DFT-r2SCAN gives CuFeGe2La2 (P-6m2, hexagonal) a formation energy of -0.59 eV per atom. DFT-PBEsol predicts that Ni2Pd4Ge3 (Amm2) (-2% biaxial strain in the (001) plane) has a volume of 13.6 Å³ per atom. TM gives CuNi2Rh3 (P3m1, trigonal) a density of states within about 0.2 eV of the Fermi level of 1.389 states/eV per atom, a spin polarisation near the Fermi level of -19.27 % and a largest spin moment on one atom of 0.805 μB. SCAN gives CrHfMo2N4 (P3m1, trigonal) a computed band gap of 0.00 eV. PBEsol+D3(BJ) gives Ca2In (Cmcm, orthorhombic) (under an applied pressure of 3 GPa) a density of states within about 0.2 eV of the Fermi level of 0.734 states/eV per atom. DFT-r2SCAN gives Al2BN4Sc (R3m, rhombohedral) a hole mass (harmonic mean over directions) of 0.697 m_e. PBEsol+DMFT predicts that CoFeSiZr (P4222, tetragonal) has a largest lasting moment of a d shell in the paramagnet of 0.306 μB, a largest instantaneous moment of a d shell of 1.706 μB and a mass enhancement of the quasiparticles of 1.388. r2SCAN+D3(BJ)+SOC predicts that HfAu4 (I4/mmm) (on the lattice of NbAu4) has a density of states within about 0.2 eV of the Fermi level of 0.515 states/eV per atom. DFT-PBEsol gives AuCu3S2 (R32, rhombohedral) a lowest optical phonon at the zone centre (negative if imaginary) of 49.95 cm⁻¹, a mean electronic relative permittivity of 11.98 and a long-wavelength refractive index (mean over directions) of 3.462. DFT-PBEsol gives In3Rh2Ti3 (P-62m, hexagonal) a formation energy of -0.50 eV per atom. mBEEF predicts that CoNiPt10 (P2/m, monoclinic) (remark: not the ground state) has a magnetic moment of 0.40 μB per atom. MACE-MPA-0 (machine-learned potential) gives Hf4MoN3 (P63/mmc) a bulk modulus of 253 GPa. DFT-r2SCAN gives BaFeLaO6Ta (I-4, tetragonal) a spin polarisation near the Fermi level of -100 %. Experiment gives SnO2 (P42/mnm) a Poisson's ratio of 0.291 (polycrystal, 293 K). vdW-DF2 gives fluorite-type SnO2 (Fm-3m) an elastic constant C44 of 7.13 GPa and a Poisson's ratio (Hill average) of 0.370. DFT-HSE06 predicts that Cl6InTl (R-3, rhombohedral) has a computed smallest direct gap of 2.471 eV. PET-OMat-S (machine-learned potential) predicts that CoIr5Si3 (I-4m2, tetragonal) has a volume of 14.7 Å³ per atom.